Calculated properties

With r2SCAN+rVV10, we obtain for orthorhombic Al₄Sb₃P (Imma, orthorhombic) (remark: doubtful: it includes the strain energy of another functional's geometry) a formation energy of -0.23 eV per atom. With LDA, we obtain for tetragonal Nb₈Sn (I4/mmm, tetragonal) (remark: doubtful: it includes the strain energy of another functional's geometry) a formation energy of -0.04 eV per atom. With optPBE-vdW, we obtain for tetragonal CeOBiS₂ (P4/nmm, tetragonal) (remark: doubtful: it includes the strain energy of another functional's geometry) a formation energy of -1.88 eV per atom. With HSE06, we obtain for tetragonal Zn₂CdHgSe₄ (I-42m, tetragonal) a formation energy of -0.69 eV per atom. Calculations on Ca2Pt2Sn (Immm) with r2SCAN+SOC (remark: doubtful: it includes the strain energy of another functional's geometry) yield a formation energy of -0.96 eV per atom. With HSE06, we obtain for monoclinic Zn₄SnSiGe₂P₈ (Cm, monoclinic) (remark: doubtful: it includes the strain energy of another functional's geometry) a formation energy of -0.18 eV per atom. Calculations on CsAgBiCl6 (C2) with HSE06 (remark: doubtful: it includes the strain energy of another functional's geometry) yield a formation energy of -1.05 eV per atom. With r2SCAN+SOC, we obtain for TaWNb2Si4P4 (I4mm) (remark: doubtful: it includes the strain energy of another functional's geometry) a formation energy of -0.57 eV per atom.